Tetrakis(dimethylamido)hafnium adsorbed on a full inhibitor layer of hexafluoroacetylacetone (enol) (bound by Hhfac → C5HO2F6* + ½ H2; 2.7 per nm²) on pristine Cu(111) (1.48 nm² slab cell, gas phase at 10 Pa) was studied in transition-state theory on r²SCAN+rVV10 (remark: not checked against measurements; with estimated vibrations), where its log10(θ) at adsorption-desorption equilibrium for the intact molecule, 250 °C, reactions ignored equals -9.9.

An In atom (bonded to 6 O; 3.56 Å from the defect) at interstitial H (charge -1; as H on metal; nearest metals Zn at 1.7 Å, In at 1.8 Å, Zn at 2.9 Å, Ga at 3.2 Å and In at 3.4 Å) in amorphous InGaZnO4 (cooled at 270 K/ps) was studied in HSE06 on r²SCAN geometries (remark: such values missed their lab check, which had only other elements; a learned potential made the glass; usually not the lowest form at this charge; includes a lasting rearrangement of the glass; the sign means little, as η is near 1), where its ¹¹⁵In nuclear quadrupole coupling constant (C_Q) equals -187 MHz.

Within GGA-PBEsol, a pseudomorphic Pb film on Mg(0001) (remark: the same calculation in r2SCAN+rVV10 missed its lab check on wetting; the program warned about an electronic state) is found to have a binding energy per atom of the first monolayer relative to free atoms (positive = bound) of 3.41 eV.

Within optB88-vdW//rev-vdW-DF2, Ti(CH₃)Cl₃(ads) → TiCl₃(ads) + CH₃(ads) on C54-phase TiSi₂(111) with Si termination (remark: the same calculation in rev-vdW-DF2 missed its lab check; the surface itself rearranges) is found to have a barrier height from the adsorbed reactant to the transition state of 0.20 eV and an E_a,app (from the gas-phase reactant) of -0.94 eV.

Li adatom on freestanding h-BN monolayer with a one-ring, six-atom pore, 6 rim atoms each bonded to one H (at the saddle point for penetration through the sheet) was studied in r²SCAN+rVV10, where its atom–sheet distance, measured from the sheet's mid-plane equals 0.11 Å, its Bader charge of Li equals 0.82 e, its atomic moment of lithium by Hirshfeld analysis equals 0.23 Bohr magnetons, its total magnetisation equals 1 Bohr magnetons, its d_min(Li–H) equals 1.72 Å and its d_min(Li–B) equals 2.36 Å.

SiH₄(a) → SiH₃(a) + H(a) on the Ru(0001) surface with a preadsorbed silicon density of 11.8 atoms/nm² (slab area 1.02 × 10⁻¹⁴ cm² per cell) was studied in r²SCAN+rVV10//rev-vdW-DF2 (remark: the same calculation in rev-vdW-DF2 missed its lab check on clean surfaces' barriers; an adsorbed state may be short-lived; the layer has a lower arrangement that the search missed), where its barrier height from the adsorbed reactant to the transition state equals 0.15 eV.

Within DD-RSH-CAM, the Zn_Ge defect in rutile germanium oxide is found to have a d_NN(Zn–O) at q = 0 of 1.93 Å, a distance of the Zn atom from the lattice site, charge 0 of 0.13 Å, a d_NN(Zn–O) at q = -1 of 1.96 Å, a distance of the Zn atom from the lattice site, charge -1 of 0.00 Å, a d_NN(Zn–O) at q = -2 of 2.02 Å and a distance of the Zn atom from the lattice site, charge -2 of 0.00 Å.

Within harmonic transition-state theory on RPBE//rev-vdW-DF2, the reaction CCHCHC* → CHCHC* + C* on Rh(111) is found to have a log10 of the forward rate constant in s⁻¹ at 200 °C of -3.3, a log10 of the forward rate constant in s⁻¹ at 300 °C of -0.4, a log10 of the forward rate constant in s⁻¹ at 400 °C of 1.6 and a log10 k_b (s⁻¹ per site, unit coverages) at 300 °C of 4.2.

the gas-phase ligand exchange TiCpCl3 + BH3 → TiHCpCl2 + BH2Cl was studied in collision-limit rate theory on PBE0-D3(BJ)//ωB97X-D3(BJ) (remark: not checked against measurements; no saddle was found, and the real rate may be far lower), where its log10 of an upper limit on the rate constant (cm³ molecule⁻¹ s⁻¹) at 100 °C in the high-pressure limit equals -16.2, its log10 of an upper limit on the rate constant (cm³ molecule⁻¹ s⁻¹) at 200 °C in the high-pressure limit equals -14.7, its log10 of an upper limit on the rate constant (cm³ molecule⁻¹ s⁻¹) at 300 °C in the high-pressure limit equals -13.7 and its log10 of an upper limit on the rate constant (cm³ molecule⁻¹ s⁻¹) at 400 °C in the high-pressure limit equals -13.0.

A surface O atom (bonded to 5 Al; 2.1 Å below the adsorbate-free surface's top heavy atom; one of 3 alike) beside reacted GeCl4 (split into Cl3Ge (on Al and O) and Cl (on Al)) on clean α-Al₂O₃(0001) (at a coverage of 0.73/nm²) was studied in r²SCAN on r²SCAN+rVV10 geometries (remark: other products may be lower), where its Q_Bader of O (ground state) equals -1.70 e, its final-state Bader charge of O, including the core-hole charge equals -0.99 e and its range (max − min) of O 1s shifts over like atoms in the initial-state approximation equals 0.26 eV.

AlN (wurtzite), Sr content 12.5% and Ge content 12.5% of cation sites (fully relaxed Al₃₆Sr₆Ge₆N₄₈ supercell, one special quasi-random structure) was studied in r²SCAN+rVV10, where its CN_eff(Al) equals 3.8, its mean bond distance of Al to its bonded neighbours equals 1.902 Å, its CN_eff(Ge) equals 3.9, its mean bond distance of Ge to its bonded neighbours equals 1.890 Å, its CN_eff(Sr) equals 4.2 and its mean bond distance of Sr to its bonded neighbours equals 2.373 Å.

an M-phase (P21/c) HfO₂ (1̄11) film with 5 layers of metal ions and vacuum on both sides (bare slab subjected to a biaxial strain of +1.5%) was studied in r²SCAN on r²SCAN+rVV10 geometries (remark: not checked against measurements), where its surface energy (mean of both faces, relative to the equally strained crystal) equals 1.32 J m-2, its E_rel (ref. bulk m-phase, P21/c, at zero strain) equals 383.6 meV per cation, its total energy of the uncleaved crystal at matching strain relative to that of undeformed monoclinic bulk (space group P21/c) equals 13.1 meV per cation and its size of the vacuum-level shift from one face to the other equals 0.00 eV.